Calculated properties

Calculations on an O atom (bonded to 2 In and 1 Ga; 2.96 Å from the defect) at an O vacancy holding two H (charge 0; as two H on metals; the missing O was bonded to 2 In and 1 Zn; nearest metals In at 2.0 Å, In at 2.1 Å, Zn at 2.2 Å, Ga at 2.9 Å and Zn at 3.3 Å) in melt-quenched amorphous InGaZnO<sub>4</sub> (quench rate 3 K/ps) with DFT-r2SCAN (remark: such values missed their lab check; a learned potential made the glass) yield a quadrupole coupling C_Q of ¹⁷O of 5.12 MHz and a field-gradient asymmetry η of 0.34.